First-principles data

crystal; symmetry; system; theory; remark; result
Mg3Y2Co2; C2/m; +4.5% biaxial strain in the (010) plane; DFT (PBEsol); -; volume 20.7 Å³ per atom
Ta5Ru; Cmmm; -; MACE-MPA-0 (machine-learned potential); -; lowest optical phonon at the zone centre (negative if imaginary) 84.74 cm⁻¹
YScCTe; P6_3mc, No. 186; using the YScCSe cell parameters; PET-OMAD-S (machine-learned potential); -; "shear modulus (Hill average) 85.41 GPa; Young's modulus (Hill average) 213.0 GPa; elastic constant C11 221.7 GPa; elastic constant C12 74.50 GPa; elastic constant C13 107.6 GPa; elastic constant C33 251.0 GPa"
Sr4Li3AgTe4F4; I-42m, No. 121; uniaxial [110] strain of -3%, laterally clamped; HSE06 hybrid DFT; -; theoretical smallest direct gap 3.212 eV
Na2CdZnF6; Fm-3m, No. 225; -; PET-MAD-S 1.6 (machine-learned potential); -; energy of formation -2.61 eV per atom
C3H6Cl6Si3; P-1, No. 2; -; rev-vdW-DF2; -; hole mass (harmonic mean over directions) 2.825 m_e
InGa2Sb3; Imm2, No. 44; -; PET-OMat-S (machine-learned potential); -; elastic Debye temperature 217.9 K
ordered NaBr0.5I0.5; P4/mmm, No. 123; -; RPA@r2SCAN; doubtful: it includes the strain energy of another functional's geometry; energy of formation -1.79 eV per atom